| Formula | Space group | Case | Theory | Remark | Result |
|---|---|---|---|---|---|
| hexagonal WN | P6_3mc | -3.6% (0001) biaxial strain | DFT-PBEsol | without LO-TO splitting | top zone-centre optical mode 766 1/cm |
| Cd2STe | P-4m2 | +1% biaxial strain in the (110) plane | Stillinger-Weber (force field) | - | lowest ω_opt(Γ) (< 0 if imaginary) 100.5 1/cm |